Computed values

An In atom (bonded to 5 O; 3.88 Å from the defect) at an O vacancy (charge +2; the missing O was bonded to 1 In, 1 Ga and 1 Zn; nearest metals In at 2.1 Å, Ga at 2.1 Å, Zn at 2.4 Å, In at 3.2 Å and Ga at 3.3 Å) in amorphous In-Ga-Zn-O (In:Ga:Zn = 3:1:1) was studied in r2SCAN (remark: not checked against measurements; a learned potential made the glass; without the cell's charged background, about 0.2 eV higher per unit of positive charge; with the core hole its sign may differ), where its initial-state In 1s binding-energy shift (relative to its element's mean in the defect-free film) equals 0.30 eV and its initial-state In 1s binding-energy shift (relative to the same atom without the defect) equals 0.05 eV.
An In atom (bonded to 5 O; 2.58 Å from the defect) at an O vacancy (charge +2; the missing O was bonded to 2 In and 1 Zn; nearest metals In at 2.4 Å, Zn at 2.5 Å, In at 2.6 Å, In at 3.3 Å and In at 3.6 Å) in amorphous In-Ga-Zn-O (In:Ga:Zn = 10:1:1) was studied in r2SCAN (remark: not checked against measurements; a learned potential made the glass; the structure isn't a minimum in HSE06; includes a lasting rearrangement of the glass; without the cell's charged background, about 0.2 eV higher per unit of positive charge; with the core hole its sign may differ), where its initial-state In 1s binding-energy shift (relative to its element's mean in the defect-free film) equals -0.04 eV and its initial-state In 1s binding-energy shift (relative to the same atom without the defect) equals -0.13 eV.
Within r2SCAN, an In atom (bonded to 5 O; to 6 O without the defect; 1.86 Å from the defect) at an O vacancy with one H 3.4 Å away (charge -1; as H on metal; the missing O was bonded to 3 In and 1 Zn; the metals nearest to the vacant site are Zn at 1.6 Å, In at 1.9 Å, In at 1.9 Å, In at 2.8 Å and In at 3.4 Å) in amorphous indium zinc oxide with an atomic In:Zn ratio of 1:1 (remark: not checked against measurements; a learned potential made the glass; it may ionize in a larger cell; metals trap two of the electrons, and in HSE06 such forms are almost never as stable as charge +1; without the cell's charged background, about 0.2 eV higher per unit of positive charge; with the core hole its sign may differ) is found to have an initial-state In 1s binding-energy shift (relative to its element's mean in the defect-free film) of 0.44 eV and an initial-state In 1s binding-energy shift (relative to the same atom without the defect) of 0.31 eV.
Within r2SCAN, an In atom (bonded to 5 O; 3.18 Å from the defect) at interstitial H (charge -1; as H on metal; nearest metals In at 1.8 Å, In at 2.1 Å, Ga at 2.7 Å, Ga at 2.8 Å and In at 3.2 Å) in amorphous In-Ga-Zn-O (In:Ga:Zn = 2:3:1) (remark: not checked against measurements; a learned potential made the glass; the structure isn't a minimum in HSE06; usually not the lowest form at this charge; includes a lasting rearrangement of the glass; without the cell's charged background, about 0.2 eV higher per unit of positive charge; with the core hole its sign may differ) is found to have an initial-state In 1s binding-energy shift (relative to its element's mean in the defect-free film) of 0.23 eV and an initial-state In 1s binding-energy shift (relative to the same atom without the defect) of 0.05 eV.
An In atom (bonded to 5 O; 2.91 Å from the defect) at interstitial H (charge +1; as a hydroxyl; nearest metals Zn at 2.3 Å, Zn at 2.4 Å, Zn at 2.8 Å, Zn at 2.9 Å and In at 2.9 Å) in amorphous In-Ga-Zn-O (In:Ga:Zn = 1:3:6) was studied in r2SCAN (remark: not checked against measurements; a learned potential made the glass; without the cell's charged background, about 0.2 eV higher per unit of positive charge; with the core hole its sign may differ), where its initial-state In 1s binding-energy shift (relative to its element's mean in the defect-free film) equals -0.17 eV and its initial-state In 1s binding-energy shift (relative to the same atom without the defect) equals 0.13 eV.
Within r2SCAN, an In atom (bonded to 5 O; 3.73 Å from the defect) at an O vacancy holding one H (charge +1; as H on metal; the missing O was bonded to 2 In, 1 Ga and 1 Zn; nearest metals Ga at 1.9 Å, Zn at 2.1 Å, In at 2.3 Å, In at 2.7 Å and In at 3.2 Å) in amorphous In-Ga-Zn-O (In:Ga:Zn = 3:2:1) (remark: not checked against measurements; a learned potential made the glass; without the cell's charged background, about 0.2 eV higher per unit of positive charge; with the core hole its sign may differ) is found to have an initial-state In 1s binding-energy shift (relative to its element's mean in the defect-free film) of -0.03 eV and an initial-state In 1s binding-energy shift (relative to the same atom without the defect) of -0.04 eV.
Within r2SCAN, an In atom (with a share of the trapped electrons; neighbours O at 2.15, 2.21, 2.26, 2.41 and 2.58 Å; nearest metal Ga at 2.79 Å; 1.75 Å from the defect) at an O vacancy (charge 0; the missing O was bonded to 2 In and 1 Ga; nearest metals Ga at 1.5 Å, In at 1.8 Å, In at 2.3 Å, Ga at 3.4 Å and Ga at 3.4 Å) in amorphous indium gallium oxide with an atomic In:Ga ratio of 1:2 (remark: not checked against measurements; a learned potential made the glass; with the core hole its sign may differ) is found to have an initial-state In 1s binding-energy shift (relative to its element's mean in the defect-free film) of 0.49 eV and an initial-state In 1s binding-energy shift (relative to the same atom without the defect) of 0.52 eV.